At the DFT-r2SCAN level, B$_{2}$Ba$_{3}$ (I4/mmm) shows a volumetric mass density of 3.49 g/cm³, a cohesion energy of 3.69 eV/atom and a DOS(E$_{F}$) of 0.61 per eV per atom.

At the DFT-r2SCAN level, AsBa$_{3}$GeO$_{5}$Sc$_{2}$V$_{2}$ (I4mm) shows a volumetric mass density of 5.45 g/cm³, a signed distance to the hull of all other phases (positive above) of 52 meV per atom, a cohesion energy of 5.63 eV/atom and a DOS(E$_{F}$) of 0.12 per eV per atom.

At the DFT-r2SCAN level, Al$_{4}$BC (P3m1) shows a volumetric mass density of 2.66 g/cm³, a signed distance to the hull of all other phases (positive above) of 241 meV per atom, a cohesion energy of 4.62 eV/atom and a DOS(E$_{F}$) of 0.15 per eV per atom.

At the DFT-r2SCAN level, W (P63/mmc) shows a volumetric mass density of 18.72 g/cm³, a cohesion energy of 7.39 eV/atom and a DOS(E$_{F}$) of 0.867 per eV per atom. In the lab, W (Im-3m) shows a cohesive energy of 200 kcal/mol (0 K). In the lab, W (cubic, Im-3m) shows a density of 19.3 g/cm³.

At the r²SCAN+U level, V3(PO4)2 (Cmce) shows a volumetric mass density of 4.26 g/cm³ and a signed distance to the hull of all other phases (positive above) of 18 meV per atom.

At the r²SCAN+U level, CoGaGeO$_{5}$ (P$\bar{1}$) shows a volumetric mass density of 5.82 g/cm³.

At the r²SCAN+rVV10 level, CuO$_{6}$SbTi$_{2}$ (P$\bar{1}$) shows a volumetric mass density of 4.82 g/cm³, a signed distance to the hull of all other phases (positive above) of 92 meV per atom and a cohesion energy of 5.79 eV/atom.

According to DFT-r2SCAN, Ti2SiN4 (Imma) has a volumetric mass density of 4.27 g/cm³, a signed distance to the hull of all other phases (positive above) of 114 meV per atom and a cohesion energy of 6.19 eV/atom.

According to revTPSS, AlFe$_{8}$Hf$_{2}$Ta (P$\bar{4}$m2) has a volumetric mass density of 10.75 g/cm³ and a DOS(E$_{F}$) of 0.67 per eV per atom.

At the r²SCAN+rVV10 level, B$_{18}$Cl$_{32}$Co$_{3}$N$_{18}$Ni$_{4}$V$_{9}$ (P3m1) shows a volumetric mass density of 2.92 g/cm³, a signed distance to the hull of all other phases (positive above) of 28 meV per atom and a cohesion energy of 5.24 eV/atom.

At the DFT-r2SCAN level, Ga$_{2}$Mn$_{2}$Si$_{2}$Sn$_{3}$ (I4/mmm) shows a volumetric mass density of 6.78 g/cm³, a signed distance to the hull of all other phases (positive above) of 135 meV per atom, a cohesion energy of 3.49 eV/atom and a DOS(E$_{F}$) of 0.45 per eV per atom.

At the DFT (LDA) level, GePtY (Pnma) shows a volumetric mass density of 10.69 g/cm³, a signed distance to the hull of all other phases (positive above) of -83 meV per atom and a DOS(E$_{F}$) of 0.43 per eV per atom.

According to r²SCAN+rVV10, F$_{6}$NiTi (P$\bar{3}$1m) has a volumetric mass density of 3.79 g/cm³ and a cohesion energy of 4.97 eV/atom.

At the r²SCAN+rVV10 level, AsLiMn (P4/nmm) shows a volumetric mass density of 4.23 g/cm³ and a cohesion energy of 3.41 eV/atom. Measurements on AsLiMn (P4/nmm) find a density of 4.02 g/cm³ (LiMnP type, measured density).

According to rev-vdW-DF2, SbTeCl (F-43m) has a volumetric mass density of 4.81 g/cm³ and a signed distance to the hull of all other phases (positive above) of 63 meV per atom.

According to DFT-r2SCAN, BiSi$_{3}$Sn$_{3}$ (P3m1) has a volumetric mass density of 5.26 g/cm³, a signed distance to the hull of all other phases (positive above) of 131 meV per atom and a cohesion energy of 3.59 eV/atom.